Computed values

Q: What does DFT-PBEsol give for NiMnAsBr (P3m1) (at 4 GPa)?
A: The density of states N(E) averaged over approximately EF ± 0.2 eV is 0.498 states/eV per atom, the avg. Fermi velocity vF is 2.916 10⁵ m/s, the spin polarization near EF is 43.76 % and the highest spin magnetic moment among all atomic sites is 3.084 μB.

Q: What does DFT-PBEsol give for NiCo₄Rh (P3m1) (uniaxially strained by +2.25% along [11̄00], zero transverse strain)?
A: The mean nearest-neighbour (NN) spacing is 2.453 Å, the shortest Rh nearest-neighbour distance is 2.517 Å and the d_max from Rh to its first coordination shell is 2.615 Å.

Q: What does DFT-PBE give for CdHgZn2S4 (Cm) (at 3 GPa)?
A: The V/N is 22.2 Å3/atom.

Q: What does DFT-PBE give for Ti₂NiCoO₆ (R3) (+2.25% [11̄00]/[112̄0] shear strain)?
A: The magnetic moment per atom is 0.50 μ_B/atom.

Task: estimate the SevenNet-l3i5+D3(BJ) (machine-learned potential) result for AlInSc₂O₆ (P6̄m2).
Answer: formation energy -2.88 eV/atom

Experimentally, CdO (Fm-3m) has a formation enthalpy of -60.86 kcal/mol (cubic, 298 K).
Task: estimate the SevenNet-0 (machine-learned potential) result for CdO (Fm-3m) (remark: doubtful: it includes the strain energy of another functional's geometry).
Answer: formation energy -1.04 eV/atom

Task: estimate the PET-OMat-S (machine-learned potential) result for Sn₂Ru₂CeLa (P6̄m2).
Answer: single-crystal elastic constant C11 79.10 GPa, single-crystal elastic constant C12 184.0 GPa, single-crystal elastic constant C13 66.07 GPa, single-crystal elastic constant C33 59.46 GPa and single-crystal elastic constant C44 26.86 GPa

Task: estimate the DFT-PBE result for SnAs₂S₂Te₂ (I4̄m2).
Answer: density ρ 5.424 g/cm3, mean nearest-neighbour (NN) spacing 2.729 Å, lattice parameter along the a axis 5.825 Å, cell parameter along the c axis 10.61 Å and mean radius of the first coordination shell around the arsenic site 2.820 Å

Task: estimate the DFT-PBEsol result for Pb₂AsTaO₆ (Amm2).
Answer: formation energy -1.77 eV/atom

Q: What does Stillinger-Weber (force field) give for ordered HgSe₀.₄Te₀.₆ (I4̄m2)?
A: The V/N is 31.4 Å3/atom.

Q: What does DFT-PBEsol give for Ti3C2Ge (P63/mmc) (at 3 GPa)?
A: The V/N is 11.8 Å3/atom.

Q: What does revTPSS give for NiCu (R3̄m) (fixed PdNi cell)?
A: The avg. Fermi velocity vF is 3.125 10⁵ m/s and the highest spin magnetic moment among all atomic sites is 0.232 μB.

Q: What does r²SCAN+rVV10 give for PbSnCl4 (R-3m)?
A: The formation energy is -1.25 eV/atom.

Q: What does PET-OMat-S (machine-learned potential) give for ZrSi₂C₂Sn (P3m1)?
A: The formation energy is 0.28 eV/atom.

Measurements on GaP (F-43m) find an electron mass of 0.34 m_e (minimum on [100] axis, liquid-helium temperature).
Task: estimate the PW91 result for wurtzite gallium monophosphide (P6₃mc).
Answer: electron effective mass 0.18 mₑ

Q: What does SevenNet-0 (machine-learned potential) give for ordered FeSe₀.₅Te₀.₅ (Pmmn) (under uniaxial strain of -0.8% in the [001] direction) (remark: doubtful: it relaxed to a cell whose proportions differ from the given one's by over 8%)?
A: The V/N is 16.7 Å3/atom.

Q: What does revPBE give for SiIn (Fm-3m)?
A: The Fermi-level density of states is 0.532 states/eV per atom and the avg. Fermi velocity vF is 11.77 10⁵ m/s.

Q: What does DFT-PBEsol give for Zn₂Ti (Fd3̄m)?
A: The wavenumber of the lowest-lying optical phonon at the Brillouin zone centre (negative if imaginary) is 92.95 cm-1.

Q: What does DFT-PBEsol give for Mg₄SSeTe₂ (R3m)?
A: The electron effective mass is 0.20 mₑ.

Q: What does DFT-PBEsol give for InAuSb2 (P3m1)?
A: The density of states N(E) averaged over approximately EF ± 0.2 eV is 0.519 states/eV per atom and the avg. Fermi velocity vF is 6.581 10⁵ m/s.

Q: What does DFT-PBE give for Li₂F (P3̄m1) (under uniaxial strain of -0.8% in the [112̄0] direction)?
A: The calculated electronic band gap is 0.00 eV.

Task: estimate the DFT-PBEsol result for scandium orthoaluminate (R3) (ordered R3 structure with 50% unlike-atom pairs) (remark: doubtful).
Answer: hole effective mass mh* harmonically averaged over directions 1.401 mₑ

Q: What does rSCAN give for Hf₂CaSrO₆ (Fm3̄m) (remark: doubtful)?
A: The hole effective mass mh* harmonically averaged over directions is 1.266 mₑ.

Q: What does HSEsol give for ordered Ga₀.₅Al₀.₅N (C2/m)?
A: The calculated minimum direct band gap is 3.559 eV.

Q: What does HSE06@PBE give for ordered Si₀.₅Sn₀.₅ (R3̄m) (biaxially strained by +1% in the (112̄0) plane) (remark: doubtful: the step to a band edge, which was taken from another method's bands, may not hold here)?
A: The calculated electronic band gap is 0.70 eV.

Task: estimate the rev-vdW-DF2 result for GeBi2Sb2Te7 (P-3m1) (-1.5% uniaxial strain along [11-20]).
Answer: strain energy 1.321 meV/atom and applied uniaxial stress (σ > 0 for tension) -0.828 GPa

Task: estimate the DFT-r2SCAN result for CrZr₄N₅ (I4/m).
Answer: magnetic moment per atom 0.30 μ_B/atom

Task: estimate the DFT (LDA) result for InBNAs (R3m).
Answer: density of states N(E) averaged over approximately EF ± 0.2 eV 0.031 states/eV per atom

Q: What does DFT-PBEsol give for LaLiTe₂O₈ (I4̄)?
A: The formation energy is -1.69 eV/atom.

Task: estimate the SevenNet-0 (machine-learned potential) result for CaIrO3-type gallia (Cmcm).
Answer: E − E(C2/m) 257.1 meV/atom

Task: estimate the AM05 result for ScYBN₃ (Imm2).
Answer: hole effective mass mh* harmonically averaged over directions 1.183 mₑ

Task: estimate the DFT-PBE result for ordered Ge₀.₇₅Si₀.₂₅O₂ (P2/m) (under uniaxial strain of +1.6% in the [001] direction).
Answer: d_max from Ge to its first coordination shell 1.976 Å and mean lateral strain ε_lat -0.461 %